When Tl6Al4Ga2S3Se9 (Cm) is calculated with PBE+D3(BJ), the effective mass of electrons is 0.09 mₑ.

We ran SevenNet-l3i5 (machine-learned potential) on the (1 0 1) surface of Ba3In2O6 (I4/mmm) (8.2 Å film) and found that its surface formation energy is 0.59 J/m2.

When a 2D form of NbS2 (niobium(IV) sulfide) is calculated with GGA-PBEsol, the workfunction is 6.11 eV.

We ran GGA-PBEsol on In2GaP3 (P3m1) and found that its cell parameter a is 4.052 angstrom and its cell length c is 9.960 angstrom.

When a neutral vacancy on the O sublattice (site 6 of 8) in CaCdBi4O12 (Pm) (36-atom cell, from the pure elements) is calculated with GGA-PBEsol, the ΔEf is 1.05 eV.

We ran GFN1-xTB (tight binding) on InGaAl10As12 (Amm2) and found that its Voigt–Reuss–Hill shear modulus is 25.33 GPa, its isotropic Young's modulus in the Voigt–Reuss–Hill (VRH) scheme is 67.38 GPa, its maximum zone-centre phonon frequency ω_max of the modelled cell is 367.7 cm-1, its alloy formation enthalpy from the Pmm2 parent compounds GaAl5As6 and InAl5As6 is -4.950 meV/atom, its ν_VRH is 0.330 and its HV (empirical estimate) is 3.824 GPa.

We ran GGA-PBE on the (0 1 0) surface of NbW2 (Fmmm) (9.1 Å film) and found that its workfunction is 4.62 eV.

When the (0001) surface of LiFe6Ge4 (R-3m) (12.8 Å film) is calculated with GGA-PBEsol, the workfunction is 4.89 eV.